{"compound": "Pd8GaAl2", "space_group": "C2/m", "method": "DFT-r2SCAN", "plasma frequency ωp [eV]": 5.13, "root mean square (RMS) electron velocity on the Fermi surface [×10⁵ m/s]": 6.53, "ρ0λ product [×10⁻¹⁶ Ω m²]": 13.0, "smallest principal plasma frequency [eV]": 4.85, "ωp,max [eV]": 5.60, "resistivity scaling figure of merit ρλ for the best axis [×10⁻¹⁶ Ω m²]": 10.9}
{"compound": "orthorhombic Bi1 In1 Ti1", "space_group": "Ima2, orthorhombic", "method": "DFT-r2SCAN", "density of states at the Fermi level [per eV per atom]": 0.66}
{"compound": "SrEuCu2S2F2", "space_group": "P4mm", "method": "DFT-r2SCAN", "Eu magnetic moment [μB]": 6.72}
{"compound": "orthorhombic I1 La1 Po1", "space_group": "Pmmn, orthorhombic", "method": "DFT-HSE06", "calculated bandgap energy [eV]": 2.19}
{"compound": "orthorhombic O4 Rh1 Sb1", "space_group": "Pnc2, orthorhombic", "method": "DFT-r2SCAN", "distance to the convex hull [meV atom⁻¹]": 20, "energy of cohesion [eV per atom]": 4.51, "density [g/cm³]": 7.26, "formation enthalpy with spin-orbit coupling [eV per atom]": -1.279}
{"compound": "monoclinic Al5 La2 Ni5", "space_group": "Pm, monoclinic", "method": "DFT-r2SCAN", "number of electrons in occupied 5d states per La atom": 2.4, "EF-referenced center of mass of the occupied La 5d partial DOS [eV]": -2.67, "number of electrons in occupied 4f states per La atom": 0.2, "EF-referenced center of mass of the occupied La 4f partial DOS [eV]": -1.89, "number of electrons in occupied 3d states per Ni atom": 8.9, "EF-referenced center of mass of the occupied Ni 3d partial DOS [eV]": -1.98}
{"compound": "monoclinic Ac2 As2 N2 U1", "space_group": "C2/m, monoclinic", "method": "DFT-r2SCAN", "volume per atom [A^3/atom]": 23.3}
{"compound": "monoclinic La6 N5 O1", "space_group": "C2/m, monoclinic", "method": "DFT-r2SCAN", "La 5d projected DOS at the Fermi level (states/eV per La atom)": 0.27, "La 4f projected DOS at the Fermi level (states/eV per La atom)": 0.029, "O 2p projected DOS at the Fermi level (states/eV per O atom)": 0.019, "N 2p projected DOS at the Fermi level (states/eV per N atom)": 0.037}